trigonal SnP (tin monophosphide) in No. 164, Bi atom occupying a Sn lattice site, 1 out of 18 | PBE | density of states within about 0.4 eV of the Fermi level 0.245 states/eV per atom
hexagonal GdPt<sub>2</sub>Sn in No. 194 | PBE | density of states within about 0.4 eV of the Fermi level 0.468 states/eV per atom | spin polarisation near the Fermi level -9.42 % | largest spin moment on one atom 6.970 μB
WTaSe2Te2 in P3m1, Bi substituting for Se (next to 3 W), 1 in 8 | LDA (remark: doubtful) | density of states within about 0.4 eV of the Fermi level 0.532 states/eV per atom
cubic CaTaFe<sub>4</sub> in No. 216, Hf atom occupying a Ta lattice site, 1 out of 4 | PBE | density of states within about 0.4 eV of the Fermi level 0.752 states/eV per atom | spin polarisation near the Fermi level 1.17 % | net spin moment of the cell 23.63 μB | largest spin moment on one atom 1.814 μB
tetragonal TiHfCN in No. 99 | r²SCAN | density of states within about 0.4 eV of the Fermi level 0.243 states/eV per atom
half-Heusler copper manganese antimonide, Bi atom occupying a Sb lattice site, 1 out of 8 | r²SCAN (remark: not the ground state) | density of states within about 0.4 eV of the Fermi level 0.310 states/eV per atom | spin polarisation near the Fermi level -3.70 % | net spin moment of the cell 37.82 μB | largest spin moment on one atom 4.257 μB
NbMo3S8 in Pmm2 | r²SCAN (remark: doubtful) | density of states within about 0.4 eV of the Fermi level 0.224 states/eV per atom
hexagonal HfNb<sub>2</sub>Mo<sub>3</sub>N<sub>6</sub> in No. 187 | TPSS | density of states within about 0.4 eV of the Fermi level 0.470 states/eV per atom
orthorhombic Si<sub>4</sub>CGe<sub>3</sub> in No. 38, P atom occupying a Ge lattice site (site 2 of 2), 1 out of 12 | AM05 | density of states within about 0.4 eV of the Fermi level 0.130 states/eV per atom
monoclinic GaAl in No. 12 | PBE | density of states within about 0.4 eV of the Fermi level 0.396 states/eV per atom
trigonal TaNbC<sub>2</sub> in No. 143, neutral Ta vacancy (site 2 of 3), supercell size: 36 atoms | PBEsol | density of states within about 0.4 eV of the Fermi level 0.337 states/eV per atom
monoclinic Sn<sub>4</sub>S<sub>5</sub>TeSe<sub>2</sub> in No. 8, As atom occupying a S lattice site (site 4 of 4), 1 out of 10 | r²SCAN | density of states within about 0.4 eV of the Fermi level 0.162 states/eV per atom
rhombohedral SnCdSeTe in No. 160, neutral Se vacancy, supercell size: 28 atoms | PBEsol | density of states within about 0.4 eV of the Fermi level 0.250 states/eV per atom
tetragonal GeFe<sub>2</sub>O<sub>4</sub> in No. 141, Sb atom occupying a Ge lattice site, 1 out of 4 | LDA | density of states within about 0.4 eV of the Fermi level 0.535 states/eV per atom | spin polarisation near the Fermi level -67.75 % | net spin moment of the cell 31.43 μB | largest spin moment on one atom 3.484 μB
monoclinic TiVP<sub>2</sub>Te<sub>6</sub> in No. 5 | r2SCAN+rVV10 | density of states within about 0.4 eV of the Fermi level 0.397 states/eV per atom | spin polarisation near the Fermi level -4.17 % | largest spin moment on one atom 2.196 μB
CsCl-type RuGa, neutral Ru vacancy, supercell size: 32 atoms | PBE | density of states within about 0.4 eV of the Fermi level 0.786 states/eV per atom